Q: What does PBE+U give for Mg3Al [Pm-3m, no. 221]?
A: The bulk modulus K is 44 GPa.

Q: What does DFT-PBE give for Tb2CrSi3 [P63/mmc, no. 194]?
A: The average volume per atom is 19 Å^3/atom.

Task: estimate the RPBE+D3 result for SiC [Cm, no. 8].
Answer: DOS near EF (about ±0.2 eV) 0.168 states/eV per atom

Task: estimate the DFT-PBE result for a freestanding sheet of Mo2Se2TeS (+1.5% biaxial strain in its plane).
Answer: lowest zone-center optical phonon frequency (negative if imaginary) 94.77 cm^-1

Task: estimate the HSE06@PBE result for InAlPAs [P3m1] (+4.5% uniaxial strain along [11-20], other dimensions held).
Answer: calculated bandgap energy 1.0 eV

Task: estimate the DFT-PBEsol result for Ti3Pt3GeSi2 [P-6, no. 174].
Answer: E_f -1.0 eV/atom

Q: What does DFT (LDA) give for InAlN2 [P-6m2]?
A: The unit cell dimension a is 3.522 angstrom, the cell parameter along the c axis is 4.557 angstrom, the theoretical density is 5.758 g cm⁻³ and the mean nearest-neighbour distance is 2.034 angstrom.

Q: What does DFT-r2SCAN give for HfTi3Se5O3 [Pmm2]?
A: The DOS near EF (about ±0.4 eV) is 0.215 states/eV per atom.

Task: estimate the DFT-HSE06 result for Sc2PbZrO6 [Pmn21] (+4.5% uniaxial strain along [100]).
Answer: calculated direct band gap 4.502 eV

Task: estimate the PBE+D3(BJ) result for CdHgCl4 [C2/m, no. 12].
Answer: average volume per atom 26 Å^3/atom

Task: estimate the DFT-PBE result for MgTi2O4 [I4/mmm, no. 139].
Answer: average volume per atom 11 Å^3/atom

Task: estimate the SevenNet-0 (machine-learned potential) result for Ba2ZrPbO6 [P4/mmm, no. 123].
Answer: VRH shear modulus G 71.62 GPa, VRH-averaged elastic modulus E 179.1 GPa, second-order elastic constant C11 232.8 GPa, second-order elastic constant C12 61.92 GPa, second-order elastic constant C13 63.73 GPa and second-order elastic constant C33 233.2 GPa

Task: estimate the PET-MAD-S 1.6 (machine-learned potential) result for Cs6ZnSnS6 [Cm, no. 8] (-1.2% biaxial strain in the (100) plane).
Answer: average volume per atom 36 Å^3/atom

Task: estimate the DFT (LDA) result for Sr3MgPtO6 [R-3c, no. 167] (+1.6% uniaxial strain along [1-100], other dimensions held) (remark: doubtful: the differences between the cells may be largely numerical noise or rounding).
Answer: hole effective mass mh* harmonically averaged over directions 1.713 m_0

Q: What does DFT (LDA) give for LiCdF3 [Pm-3m, no. 221]?
A: The VRH shear modulus G is 14.70 GPa, the VRH-averaged elastic modulus E is 41.66 GPa, the second-order elastic constant C11 is 167.7 GPa, the second-order elastic constant C12 is 41.31 GPa and the second-order elastic constant C44 is 1.85 GPa.

Task: estimate the DFT-PBEsol result for MgLa2S4 [Fd-3m, no. 227] (at 3 GPa).
Answer: calculated direct band gap 1.564 eV